Computed values

formula	space group	theory	remark	heat of formation [eV per atom]	experiment
tetragonal Zr<sub>8</sub>Au	I4/mmm	HSE06	doubtful: it includes the strain energy of another functional's geometry	-0.04	-
Ir2CoAl4	R-3m	optB86b-vdW	doubtful: it includes the strain energy of another functional's geometry	-0.75	-
Rh2O3(II)-type Fe<sub>2</sub>O<sub>3</sub>	-	HSE06	doubtful: it includes the strain energy of another functional's geometry	-1.61	Fe2O3 (hematite, R-3c): formation enthalpy = -196.5 kcal/mol, or -1.704 eV/atom (298 K)
SiS2	P21/c	LDA	-	-0.77	SiS2 (Ibam): formation enthalpy = -250.6 kJ/mol (298 K)
orthorhombic Ir<sub>3</sub>RuO<sub>8</sub>	Immm	r2SCAN	-	-1.02	-
tetragonal TaCoCuAl	P4mm	MACE-MPA-0 (machine-learned potential)	-	-0.27	-
tetragonal HfTiCu	P4/mmm	LDA	doubtful: it includes the strain energy of another functional's geometry	-0.09	-
monoclinic Ba<sub>5</sub>Mg<sub>4</sub>In<sub>4</sub>	C2/m	PET-OMAD-S (machine-learned potential)	-	-0.30	-
rhombohedral TaV<sub>2</sub>N<sub>3</sub>	R32	HSE06	-	-1.29	-
monoclinic AuBiO<sub>2</sub>	P2<sub>1</sub>/m	OFR2	doubtful: it includes the strain energy of another functional's geometry	-0.80	-
orthorhombic In<sub>4</sub>P<sub>2</sub>AsSb	Amm2	PBEsol	-	-0.14	-
orthorhombic Al<sub>5</sub>AsTe<sub>4</sub>	Immm	PBEsol	-	-0.23	-
Y2FeAl2Ga4	I4/mmm	PBEsol	-	-0.52	-
rhombohedral TiMoC	R3m	HSE06	doubtful: it includes the strain energy of another functional's geometry	-0.46	-
orthorhombic Ga<sub>2</sub>Al<sub>5</sub>N<sub>7</sub>	Imm2	PBEsol	-	-1.20	-
tetragonal Hf<sub>4</sub>VGa<sub>3</sub>	I4/mcm	r2SCAN	-	-0.44	-